Simulation summary

When TiVO4 (I41md) is calculated with revPBE, the density of states N(E) averaged over approximately EF ± 0.4 eV is 0.325 states/eV per atom, the electron spin polarization in an energy window around EF is 88.89 % and the largest local magnetic moment (spin contribution) is 0.751 μ_B.
We ran r2SCAN meta-GGA on ordered In0.25Al0.75N (P3m1) (remark: doubtful: it includes the strain energy of another functional's geometry) and found that its heat of formation is -1.13 eV atom⁻¹.
When ordered NiGe0.625Si0.375 (Pm) is calculated with DFT (PBE), the unit-cell parameter a is 5.345 Å, the b is 3.419 Å, the cell parameter along the c axis is 11.52 Å, the mass density is 7.233 g cm⁻³, the mean distance to the closest neighbouring atom is 2.328 Å and the lattice angle β of the conventional cell is 90.00 deg.
When Y2ScInN4 (I-4m2) (+4.5% biaxial strain in the (001) plane) is calculated with MACE-MPA-0 (machine-learned potential), the volume per atom is 14.4 Å^3/atom.